1. Ge(111) with a monolayer of F (one on each outermost Ge atom), etch step (*Ge)GeF3 + H2O(g) → *GeH + GeF3(OH)(g) (H2O breaking the last Ge-Ge back bond; once the site has reacted with 2 F2), cell area 1.25 nm²: r2SCAN+rVV10 (remark: an adsorbed atom starts beneath the surface; may include the relief of strain in an etched pit; other bonds change too) d(Ge–H) of the new bond in the product 1.52 Å